DFT results

chd adsorbed on Si-terminated tetragonal WSi2(112), chd: 1,3-cyclohexadiene
functional: detailed balance with unit sticking on RPBE//rev-vdW-DF2
remark: the same calculation in rev-vdW-DF2 missed its lab check on binding energies
log10 k_des (s⁻¹) at 200 °C: 8.7
log10 k_des (s⁻¹) at 300 °C: 10.4
log10 k_des (s⁻¹) at 400 °C: 11.5

SiH₂Cl₂ on MnP-type RhSi(011), Si-terminated, in the b < a < c axis setting
functional: detailed balance with unit sticking on optB88-vdW//rev-vdW-DF2
remark: the same calculation in rev-vdW-DF2 missed its lab check on binding energies; some starts fell apart, so it may be short-lived
log10 k_des (s⁻¹) at 200 °C: 10.4
log10 k_des (s⁻¹) at 300 °C: 11.2
log10 k_des (s⁻¹) at 400 °C: 11.8

Si(CH3)3(OC(CH3)(CHC(CH3)(O))) adsorbed on Ru(0001)
functional: detailed balance with unit sticking on optB88-vdW//rev-vdW-DF2
remark: the same calculation in rev-vdW-DF2 missed its lab check on binding energies
log10 k_des (s⁻¹) at 200 °C: -6.3
log10 k_des (s⁻¹) at 300 °C: -1.6
log10 k_des (s⁻¹) at 400 °C: 1.7

PtF₃ adsorbed on Si-terminated PtSi(011) (axes b < a < c)
functional: detailed balance with unit sticking on rev-vdW-DF2
remark: this method missed its lab check on binding energies; some starts fell apart, so it may be short-lived
log10 k_des (s⁻¹) at 200 °C: -37.3
log10 k_des (s⁻¹) at 300 °C: -27.8
log10 k_des (s⁻¹) at 400 °C: -21.1

AlClF2 adsorbed on Al-terminated Al3Ta(110)
functional: detailed balance with unit sticking on r²SCAN+rVV10//rev-vdW-DF2
remark: the same calculation in rev-vdW-DF2 missed its lab check on binding energies
log10 k_des (s⁻¹) at 200 °C: -10.8
log10 k_des (s⁻¹) at 300 °C: -6.0
log10 k_des (s⁻¹) at 400 °C: -2.6

Ir(acac)3 adsorbed on Si-terminated IrSi(011) (axes b < a < c), acac: acetylacetonate
functional: detailed balance with unit sticking on r²SCAN+rVV10//rev-vdW-DF2
remark: the same calculation in rev-vdW-DF2 missed its lab check on binding energies
log10 k_des (s⁻¹) at 200 °C: -5.3
log10 k_des (s⁻¹) at 300 °C: -0.7
log10 k_des (s⁻¹) at 400 °C: 2.6

Ti(N(CH3)2)3Cp adsorbed on Si-terminated TiSi(210) (axes b < c < a)
functional: detailed balance with unit sticking on rev-vdW-DF2
remark: this method missed its lab check on binding energies
log10 k_des (s⁻¹) at 200 °C: 7.4
log10 k_des (s⁻¹) at 300 °C: 9.5
log10 k_des (s⁻¹) at 400 °C: 10.9

CpH adsorbed on Si-terminated TaSi2(10-12)
functional: detailed balance with unit sticking on rev-vdW-DF2
remark: this method missed its lab check on binding energies
log10 k_des (s⁻¹) at 200 °C: 5.3
log10 k_des (s⁻¹) at 300 °C: 7.5
log10 k_des (s⁻¹) at 400 °C: 9.1

SiH3Cl adsorbed on Ni-terminated δ-Ni2Si(100) (axes b < a < c)
functional: detailed balance with unit sticking on optB88-vdW//rev-vdW-DF2
remark: the same calculation in rev-vdW-DF2 missed its lab check on binding energies
log10 k_des (s⁻¹) at 200 °C: -1.0
log10 k_des (s⁻¹) at 300 °C: 2.1
log10 k_des (s⁻¹) at 400 °C: 4.2

adsorbed CH₃NHCHCH₂ on Co(0001)
functional: detailed balance with unit sticking on r²SCAN+rVV10//rev-vdW-DF2
remark: the same calculation in rev-vdW-DF2 missed its lab check on binding energies
log10 k_des (s⁻¹) at 200 °C: 1.3
log10 k_des (s⁻¹) at 300 °C: 4.3
log10 k_des (s⁻¹) at 400 °C: 6.4

SiI3CH3 adsorbed on Mo/Si-terminated tetragonal MoSi2(110)
functional: detailed balance with unit sticking on r²SCAN+rVV10//rev-vdW-DF2
remark: the same calculation in rev-vdW-DF2 missed its lab check on binding energies
log10 k_des (s⁻¹) at 200 °C: -11.5
log10 k_des (s⁻¹) at 300 °C: -6.5
log10 k_des (s⁻¹) at 400 °C: -3.0

Rh(CH2CHCHCH2)Cp adsorbed on Rh(111)
functional: detailed balance with unit sticking on RPBE//rev-vdW-DF2
remark: the same calculation in rev-vdW-DF2 missed its lab check on binding energies; some starts fell apart, so it may be short-lived
log10 k_des (s⁻¹) at 200 °C: 11.6
log10 k_des (s⁻¹) at 300 °C: 12.6
log10 k_des (s⁻¹) at 400 °C: 13.3

HCN on a ScSi(010) surface terminated by both Sc and Si atoms (indexed with c < a < b)
functional: detailed balance with unit sticking on rev-vdW-DF2
remark: this method missed its lab check on binding energies
log10 k_des (s⁻¹) at 200 °C: -2.2
log10 k_des (s⁻¹) at 300 °C: 1.1
log10 k_des (s⁻¹) at 400 °C: 3.3

SiCl3F adsorbed on Si-terminated Mo3Si(110)
functional: detailed balance with unit sticking on optB88-vdW//rev-vdW-DF2
remark: the same calculation in rev-vdW-DF2 missed its lab check on binding energies
log10 k_des (s⁻¹) at 200 °C: 11.2
log10 k_des (s⁻¹) at 300 °C: 11.9
log10 k_des (s⁻¹) at 400 °C: 12.4

SiCl₃OCH(CH₂N(CH₃)₂)(CH₃) adsorbed on Si-terminated NiSi₂(111)
functional: detailed balance with unit sticking on optB88-vdW//rev-vdW-DF2
remark: the same calculation in rev-vdW-DF2 missed its lab check on binding energies
log10 k_des (s⁻¹) at 200 °C: 6.3
log10 k_des (s⁻¹) at 300 °C: 8.4
log10 k_des (s⁻¹) at 400 °C: 9.9

Ni(CH2CHCH2)Cp adsorbed on Ni(111)
functional: detailed balance with unit sticking on optB88-vdW//rev-vdW-DF2
remark: the same calculation in rev-vdW-DF2 missed its lab check on binding energies
log10 k_des (s⁻¹) at 200 °C: 6.1
log10 k_des (s⁻¹) at 300 °C: 7.9
log10 k_des (s⁻¹) at 400 °C: 9.2